DFT results

formula	space group	case	method	specific surface energy [J m-2]
(100) silver tetrathiophosphate surface	Pmn2₁, no. 31	7.5 Å thick layer	MACE-MPA-0 (machine-learned potential)	0.2
(001) scheelite lanthanum orthoniobate surface	-	8.8 Å thick layer	DFT-PBE	0.6
(110) LiRuGa₂ surface	Fm3̄m, no. 225	4.3 Å thick layer	DFT-PBE	0.9
(112̄0) In₂PSb surface	P3m1, no. 156	4.4 Å thick layer	DFT-PBE	0.3